DFT results

- CaRhN [P4/mmm], (110) surface, 7.5 Å film: DFT-PBEsol surface energy per unit area 0.84 J/m^2
- orthorhombic BeCsCuS<sub>2</sub> [Cmme], substitutional magnesium impurity at the beryllium site, 1 in 8: DFT-HSE06 (remark: doubtful: it includes the strain energy of another functional's geometry) energy of substitution -0.75 eV
- triclinic HfIn<sub>2</sub>Nb<sub>3</sub> [P1]: HSEsol (remark: doubtful: the cell and its end members may not have kept one structure) formation energy referenced to the Cmcm phases of Nb<sub>2</sub>In and Hf<sub>2</sub>In 30.10 meV atom⁻¹
- rhombohedral LaNiO<sub>3</sub> [R-3c]: DFT-PBEsol (remark: doubtful) formation energy from the elements -2.29 eV atom⁻¹
- trigonal Si<sub>6</sub>Ti<sub>9</sub>V [P312], neutral interstitial oxygen, 32-atom cell: DFT-r2SCAN largest host-atom relaxation distance 0.072 Å
- orthorhombic Mo<sub>3</sub>Nb<sub>4</sub>Ru [Pmmm]: DFT-r2SCAN volume 16.5 Å³ per atom
- InSbSSe2, sheet: DFT (LDA) calculated widest gap in the density of states around E<sub>F</sub> 0.709 eV, calculated gap between the highest occupied and lowest unoccupied levels 0.709 eV
- tetragonal InPd<sub>4</sub>Y<sub>5</sub> [P4/mmm], substitutional strontium impurity at the yttrium site (14-fold site), 1 in 20: PET-MAD-S 1.6 (machine-learned potential) energy of substitution 0.69 eV
- tetragonal PdTa<sub>5</sub> [P4/mmm]: PET-OMAD-S (machine-learned potential) (remark: without LO-TO splitting) maximum zone-center phonon frequency (no LO-TO splitting) 173 cm^-1
- rhombohedral Ag<sub>2</sub>Al<sub>4</sub>Ga [R-3m]: r2SCAN+D3(BJ) (remark: doubtful: it includes the strain energy of another functional's geometry) formation energy from the elements 0.00 eV atom⁻¹
- tetragonal MoNNb [P4/nmm], (100) slab, 7.7 Å film: HISS (remark: doubtful: it includes the strain energy of another functional's geometry) surface energy per unit area 3.63 J/m^2
- trigonal AcHgIO<sub>6</sub> [P312], neutral interstitial mercury, 27-atom cell: DFT-r2SCAN calculated widest gap in the density of states around E<sub>F</sub> 1.199 eV, calculated gap between the highest occupied and lowest unoccupied levels 1.199 eV
- chalcopyrite copper aluminum disulfide, substitutional tellurium impurity at the copper site, 1 in 8: DFT-r2SCAN length of lattice vector a 5.386 Å, cell length c 10.51 Å, average distance from the impurity site to the 4 nearest atoms 2.713 Å, relative change in volume per atom 3.951 %
- ZrCo4Pd [F-43m], neutral Zr-on-Pd antisite, 24-atom cell, from the pure elements: r2SCAN+rVV10 formation energy E<sub>f</sub> -0.71 eV
- tetragonal Al<sub>4</sub>Co<sub>2</sub>IrRh [P4/mmm]: DFT-r2SCAN (remark: doubtful) net magnetization 0.06 μB per atom
- Mg4YPt2 [P42/mnm], neutral Mg-on-Y antisite, 28-atom cell, from the pure elements: r2SCAN+SOC (remark: doubtful: it includes the strain energy of another functional's geometry) formation energy E<sub>f</sub> 1.39 eV